Computed values

* ordered GeS0.5Se0.5, sheet: PBEsol electron affinity 3.27 eV
* BaGeO2, sheet, constrained to the PbGeO2 lattice: WC (remark: doubtful: the pseudopotential, basis or grid may have caused an error) electron affinity 0.38 eV
* SnSe, sheet: PBE electron affinity 3.42 eV
* GeSSe, sheet: PW91 (remark: doubtful) electron affinity 5.51 eV